{"compound": "PuCe3K3Se8", "space_group": "R-3m, no. 166", "method": "r2SCAN+rVV10", "magnetization [T]": 0.17, "degree of spin polarisation at the Fermi energy [%]": 100}